Calculated properties

We ran revTPSS on tetragonal barium ferroniobate (space group P4/mmm) (P4/mmm ordering, 67% unlike pairs) and found that its N(E) within ~0.4 eV of EF is 0.183 states/eV per atom, its spin polarisation near the Fermi level is -49.22 % and its largest atomic spin magnetic moment is 3.816 μB.

We ran GGA-PBE on orthorhombic ordered Zr0.25Ti0.75S2 (space group C222) (-1.5% biaxial strain parallel to (001)) and found that its N(E) within ~0.4 eV of EF is 0.224 states/eV per atom, its strain energy is 2.476 meV per atom and its average in-plane stress (tensile positive) is -1.117 GPa.

We ran GGA-PBE on SnGe3 (space group P-4m2) (Pmm2 order) and found that its N(E) within ~0.4 eV of EF is 0.086 states/eV per atom and its E − E(P-4m2 ordering) is 0.001 meV per atom.

When rhombohedral Al8C3N4 (space group R-3m) is calculated with GGA-PBE, the N(E) within ~0.4 eV of EF is 0.094 states/eV per atom.

We ran GGA-PBEsol on trigonal Mo2N4TaW (space group P3m1) (uniaxial strain ∥ [0001]: -0.5%) and found that its N(E) within ~0.4 eV of EF is 0.405 states/eV per atom, its strain energy is 0.615 meV per atom and its applied uniaxial stress (σ > 0 for tension) is -3.675 GPa.

We ran LDA on monoclinic ordered Sc2Se1.5Te1.5 (space group Pm) and found that its N(E) within ~0.4 eV of EF is 0.126 states/eV per atom.

We ran r²SCAN on zinc-blende chromium monoantimonide (space group F-43m) and found that its N(E) within ~0.4 eV of EF is 0.422 states/eV per atom, its spin polarisation near the Fermi level is 98.08 % and its largest atomic spin magnetic moment is 3.509 μB. As measured, CrSb (hexagonal, P63/mmc) has an ordered moment of 2.7 μB (for Cr, neutron diffraction).

When orthorhombic MoS8VW2 (space group Pmm2) is calculated with PBE+D3(BJ), the N(E) within ~0.4 eV of EF is 0.236 states/eV per atom.

When orthorhombic HfSi8TaTi6 (space group Pmm2) is calculated with GGA-PBE, the N(E) within ~0.4 eV of EF is 0.602 states/eV per atom.

When hexagonal Ga2Mo (space group P6_3/mmc) is calculated with PW91, the N(E) within ~0.4 eV of EF is 0.697 states/eV per atom.

When orthorhombic Hf3Si8Ta (space group C222) is calculated with GGA-PBEsol, the N(E) within ~0.4 eV of EF is 0.244 states/eV per atom.

When Zr2CN (space group P-3m1) is calculated with RPBE, the N(E) within ~0.4 eV of EF is 0.233 states/eV per atom.

We ran r²SCAN on orthorhombic N3NbTa2 (space group Imm2) (+2.4% equibiaxial strain in (001), other strain components zero) and found that its N(E) within ~0.4 eV of EF is 0.121 states/eV per atom, its strain energy is 28.86 meV per atom and its average in-plane stress (tensile positive) is 16.24 GPa.

When TaNbW2Al12 (space group Pmmm) is calculated with LDA, the N(E) within ~0.4 eV of EF is 0.401 states/eV per atom.

When orthorhombic HfO8V2W (space group Cmmm) (AFM, alternating (001) planes) is calculated with GGA-PBE (remark: doubtful), the N(E) within ~0.4 eV of EF is 0.672 states/eV per atom.

When Pt4GeSi (space group P-6) is calculated with GGA-PBEsol, the N(E) within ~0.4 eV of EF is 0.200 states/eV per atom.

When orthorhombic ordered Hf0.125Ti0.875Si (space group Fmmm) (+3% equibiaxial strain in (100), other strain components zero) is calculated with GGA-PBEsol, the N(E) within ~0.4 eV of EF is 0.626 states/eV per atom, the strain energy is 23.24 meV per atom and the average in-plane stress (tensile positive) is 8.290 GPa.

When hexagonal ordered Co2Si0.25Ge0.75 (space group P-6m2) is calculated with optB88-vdW (remark: doubtful: the average over energy may be far from the value at the Fermi level itself, and can even change the other way), the N(E) within ~0.4 eV of EF is 1.218 states/eV per atom.

We ran r²SCAN+D3(BJ) on trigonal SSnTe (space group P3m1) (+3% strain along [0001], no Poisson relaxation) and found that its N(E) within ~0.4 eV of EF is 0.268 states/eV per atom, its strain energy is 1.799 meV per atom and its applied uniaxial stress (σ > 0 for tension) is 0.679 GPa.

When HfTaC2 (space group P2/m) (+3.6% uniaxial strain along [100], other dimensions held) is calculated with vdW-DF, the N(E) within ~0.4 eV of EF is 0.277 states/eV per atom, the strain energy is 24.31 meV per atom and the applied uniaxial stress (σ > 0 for tension) is 16.88 GPa.

We ran r²SCAN on monoclinic ordered Ta0.5Nb0.5N (space group P2/m) and found that its N(E) within ~0.4 eV of EF is 0.401 states/eV per atom.

When tetragonal Mo2Si8TaW (space group I-4m2) (+3% equibiaxial strain in (001), other strain components zero) is calculated with GGA-PBE (remark: doubtful: the average over energy may be far from the value at the Fermi level itself, and can even change the other way), the N(E) within ~0.4 eV of EF is 0.261 states/eV per atom.

When hexagonal CaCo2Mg9 (space group P6/mmm) is calculated with GGA-PBEsol, the N(E) within ~0.4 eV of EF is 0.710 states/eV per atom.

When Cr2CN (space group R-3m) (spins ferromagnetic) is calculated with GGA-PBE, the N(E) within ~0.4 eV of EF is 0.806 states/eV per atom, the spin polarisation near the Fermi level is 43.55 % and the largest atomic spin magnetic moment is 1.809 μB.

When Rh3PtNi2Al6 (space group P4mm) (-2.25% biaxial strain in the (001) plane) is calculated with r²SCAN+rVV10, the N(E) within ~0.4 eV of EF is 0.343 states/eV per atom, the strain energy is 5.535 meV per atom and the average in-plane stress (tensile positive) is -3.301 GPa.

We ran rSCAN on trigonal Nb2Se5Te3W2 (space group P3m1) (+1% biaxial strain parallel to (0001)) and found that its N(E) within ~0.4 eV of EF is 0.398 states/eV per atom.

When trigonal BP2Sb (space group P3m1) is calculated with LDA, the N(E) within ~0.4 eV of EF is 0.221 states/eV per atom.

We ran GGA-PBE on monoclinic Si8TaTi3 (space group Cm) and found that its N(E) within ~0.4 eV of EF is 0.334 states/eV per atom.

We ran GGA-PBE on Ruddlesden-Popper Mo2O7Sr3 (space group I4/mmm) (-1% biaxial strain parallel to (001)) and found that its N(E) within ~0.4 eV of EF is 0.378 states/eV per atom and its average in-plane stress (tensile positive) is -2.991 GPa.

We ran r²SCAN on monoclinic ordered Ta0.5Nb0.5Si2 (space group P2) (shear strain of +3.38% between the [001] and [100] directions) and found that its N(E) within ~0.4 eV of EF is 0.283 states/eV per atom, its strain energy is 7.819 meV per atom and its τ is 5.097 GPa.

We ran optB86b-vdW on tetragonal Ga12PbSn (space group P4/mmm) (external pressure of 6 GPa) (remark: doubtful) and found that its N(E) within ~0.4 eV of EF is 0.506 states/eV per atom.

When orthorhombic MoReS2Te2 (space group Pmn2_1) is calculated with rev-vdW-DF2, the N(E) within ~0.4 eV of EF is 0.333 states/eV per atom.